compound & space group & case & theory & remark & result \\
\hline
pristine monoclinic ZrO2(-111) & - & surface Zr atom (bonded to 5 O, and to C of the adsorbate; 0.9 Å below the adsorbate-free surface's top heavy atom) beside the adsorbed product of the step ZnEt* → Zn* + Et* (earlier: ZnEt2 dissociates at its bond to Et), surface concentration Γ = 0.75 nm⁻² & r2SCAN ΔSCF on r2SCAN+rVV10 geometries & its lab check passed, but had no case like this; its calibration, in a metal, may not carry over; the product may have lower forms; less sure for a transition metal in a compound & Zr 3d5/2 binding energy (referenced to the vacuum level of the adsorbate-free surface, calibrated to one measured line) 186.66 eV \\
amorphous In-Ga oxide (In:Ga = 1:1) & - & O atom (neighbours Ga at 1.83 Å (which has 4 O), Ga at 1.92 Å (4 O), Ga at 1.96 Å (3 O); 3.3 Å from the defect) at an O vacancy (charge 0; the missing O was bonded to 3 In and 1 Ga; nearest metals Ga at 1.6 Å, In at 2.1 Å, In at 2.6 Å, In at 2.6 Å and Ga at 3.6 Å), 1 eV broadening, energy scale calibrated to ZnO's measured peak & r2SCAN with a full core hole & such values missed their lab check; a learned potential made the glass & photon energy at which the O K-edge absorption cross section first reaches 0.25 Mb 532.66 eV; absorption-weighted mean photon energy ⟨E⟩ at the O K edge from 528 to 548 eV 538.57 eV; E_peak (O K-edge XAS, peak 1 of 2) 534.5 eV; energy position of oxygen K-edge XANES peak 2 of 2 537.4 eV \\
AlGa7As8 & #216 & Be_Ga, atomically ordered alloy, substitution at the 4a Wyckoff site, 4 neighbouring As atoms, average site–As distance 2.46 Å & DD-RSH-CAM + a hydrogenic model with r2SCAN's band mass & spin-orbit coupling matters here, and is left out; this method missed its lab check & (0/-1) CTL above the VBM 0.04 eV; (0/-1) CTL below the CBM 1.67 eV \\
gaseous SeCl(NEt2) & - & name: chloro(diethylamido)selenium & binary-encounter-Bethe (BEB) theory on G0W0 levels//ωB97X-D3(BJ) & not checked against measurements & electron energy at the peak of the ionisation cross section 69 eV \\
reduced-density amorphous InGaZnO4 (ρ = 5.24 g cm⁻³) & - & Zn atom (neighbours O at 1.91, 1.98 and 2.05 Å; H at 1.62 Å; nearest metal Zn at 2.76 Å; 1.62 Å from the defect) at an O vacancy with one H 2.6 Å away (charge -1; as H on metal; the missing O was bonded to 2 In and 2 Zn; the metals nearest to the vacant site are In at 1.6 Å, In at 2.0 Å, Zn at 2.2 Å, Zn at 2.3 Å and Ga at 3.4 Å) & HSE06 on r2SCAN geometries & such values missed their lab check; a learned potential made the glass; metals trap two of the electrons, and in HSE06 such forms are almost never as stable as charge +1; the sign means little, as η is near 1 & ⁶⁷Zn C_Q 24.5 MHz; quadrupole asymmetry parameter η 0.90 \\
a Si dangling bond (backed by two Si and one O) with added NH2 near the interface of La-doped HfO2/SiO2 on Si(001) & - & 0.4 Å into the Si from interface 4, the lower (001) face of Si against SiO2 & HISS & one site in one model; shallow levels aren't counted; a lower structure may be missing; its depth differs with its charge & most stable charge state over the full Si bandgap 0.00 e \\
P21/c ZrO2 co-doped with 3.12% Y on the cation sublattice and 1.56% H on the anion sublattice & - & 0 GPa, Zr31YO63H quasirandom supercell, single configuration & PBEsol & not checked against measurements & mean electronic dielectric constant 5.27 \\
zinc-blende InP & - & Mg_In-P_In, charge 0, C1 symmetry, local vibrational mode: the 5th highest of 12 found about its light atoms, mostly of atoms other than the defect's P and Mg, in a phonon gap & r²SCAN & further local modes may be missing & lesser of the fractional contributions to the mode kinetic energy from the 2 P neighbours 2.51 Å away from the Mg of the defect 0.03 \\
the aqueous equilibrium [Te(C3H2O4)(OH)5]⁻ ⇌ [TeO(C3H2O4)(OH)4]²⁻ + H⁺ & - & ligand, in any protonation state: malonate & ωB97M-V/SMD//B3LYP-D4 with no outer waters and a literature proton hydration energy & this method missed its lab check; the method's mean absolute error on like measurements is 4.1 log units & −log₁₀ Ka (T = 25 °C) 7.0; standard molar Gibbs energy of reaction at 25 °C 40.1 kJ/mol \\
amorphous In-Zn oxide (In:Zn = 2:1) & - & In atom (bonded to 5 O; 3.93 Å from the defect) at interstitial H (charge -1; as a hydroxyl; nearest metals In at 2.4 Å, In at 2.6 Å, Zn at 2.7 Å, Zn at 2.7 Å and In at 2.8 Å) & r²SCAN & such values missed their lab check, which had only other elements; a learned potential made the glass; it may ionize in a larger cell; metals trap two of the electrons, and in HSE06 such forms are almost never as stable as charge +1 & C_Q(¹¹⁵In) 188 MHz; quadrupole asymmetry parameter η 0.82 \\
hydroxylated (-111) facet of m-HfO2 bearing 2.3 terminal and 2.3 bridging OH groups plus 2.3 adsorbed H2O per nm² & - & C atom (in C4F5; bonded to 2 C and F; C-C 1.35 to 1.43 Å, C-F 1.37 Å) of reacted hexafluorobutadiene (split into F (on Hf) and C4F5 (on O)), surface concentration Γ = 0.76 nm⁻² & HSE06 ΔSCF on r2SCAN+rVV10 geometries & not checked against measurements; other products may be lower & carbon 1s core-level binding-energy shift relative to carbon bonded to 2 carbon and F in gaseous C4F6 -2.81 eV \\
amorphous-phase La2Si2O7 & - & reaction Si-O + HF → Si-F + H-O of one molecule with one Si-O bond, for one 1.61 Å bond taken as typical, with O (coordinated to 1 Si and 3 La, at 94°, 96° and 145° to the bond) displaced from the attacked Si (4-fold coordinated by O) & r2SCAN on r2SCAN+rVV10 geometries & barely checked against measurements; a learned potential made the glass; other bonds change too; probably about 0.2 eV too low, to judge by coupled cluster on molecules; the search is unsure in glasses with a metal; the attacked bond doesn't fully break & transition-state energy relative to the gas-phase molecule and pristine glass 0.77 eV \\
Rh(CH2CHCH2)/Rh(100) & - & - & r2SCAN+rVV10//rev-vdW-DF2 & the same calculation in rev-vdW-DF2 missed its lab check & formation energy with Rh(s), CH4(g) and H2(g) as reference states 2.53 eV \\
gaseous SiMe3(OCH2CF3) & - & name: trimethyl(2,2,2-trifluoroethoxy)silane & binary-encounter-Bethe (BEB) theory on Hartree-Fock orbitals with an ωB97M-V threshold & this method missed its lab check & peak electron-impact total ionization cross section (TICS) 18.6 Å² \\
α-quartz GeO2 & #152 & Pt_Ge, chemical potentials referenced to the elemental phases & HSE06 & not converged with the cell's size; a hybrid suits this metal reservoir poorly; not checked against measurements & ΔEf(q = +4) with the Fermi energy at the VBM 3.21 eV \\
ZrHfO4 & #7 & Y_Zr, polar orthorhombic phase, Hf and Zr in alternate (001) planes, charge 0, spin 1/2, about C1 symmetry, nucleus: O with 2 Hf at 2.05 to 2.28 Å and 1 Zr at 2.18 Å, 2.39 Å from the atom with the most spin & r2SCAN on HSE06 geometries & a lower, rearranged state exists & CQ(¹⁷O) -4.32 MHz; spin-up minus spin-down electron count in the atom's Voronoi cell 0.280 electrons \\